Simulation summary

GGA-PBEsol run on monoclinic W2Mo2P5As3 in Cm, under an applied pressure of 3 GPa finished: calculated VBM–CBM gap = 0.00 eV
r²SCAN+D3(BJ) run on trigonal In7GaSe4S4 in P3m1, -1.5% (0001) biaxial strain finished: relative change in the (0001) interplanar spacing = 0.926 %
HSE06 hybrid DFT run on Mg4TiSnO8 in P-1, -1% biaxial strain in the (001) plane finished: calculated minimum direct energy gap = 4.358 eV
MS2 run on orthorhombic stannous telluride (SnTe) in Pnma finished: calculated minimum direct energy gap = 0.602 eV [expt.: SnTe (NaCl type, Fm-3m): band gap 0.18 eV (300 K)]
r2SCAN meta-GGA run on tetragonal Hf5S4 in I4/m finished: E_form = -1.26 eV/atom
GGA-PBEsol run on tetragonal Hg2PbSiP4 in I-4 finished: incompressibility = 68 GPa
PET-MAD-S 1.6+D3(BJ) (machine-learned potential) run on orthorhombic La2S2HF in Pmmn finished: cell volume per atom = 18.6 Å³ per atom
HSE06 hybrid DFT run on tetragonal V2CoIrSi2 in P-4m2, +1% [110] uniaxial strain finished: a-axis length = 3.907 Å, c lattice constant = 11.12 Å, mass density = 8.010 g/cm³, average distance from each atom to its closest neighbor = 2.379 Å, shortest Co–neighbor distance in the first coordination shell = 2.340 Å, maximum distance from Co to its first-shell neighbors = 2.360 Å
BLYP+SOC run on Mn4FeIr3 in I4/mmm finished: density of electronic states g(E) within roughly 0.2 eV on either side of the Fermi level = 0.828 states/eV per atom, max. atomic spin moment ms = 2.921 μ_B, maximum absolute site-resolved orbital moment m_orb = 0.084 μ_B
PBE0 run on KYHfTiO6 in F-43m, at 2 GPa finished: calculated minimum direct energy gap = 4.543 eV
r2SCAN meta-GGA run on trigonal MgZn3S3Te in P3m1, [0001]–[1-100] shear strain: +6.75% finished: average distance from each atom to its closest neighbor = 2.381 Å, shortest S–neighbor distance in the first coordination shell = 2.320 Å, maximum distance from S to its first-shell neighbors = 2.457 Å
evGW0@r²SCAN run on trigonal HfSn2S6 in P-31m finished: calculated VBM–CBM gap = 1.79 eV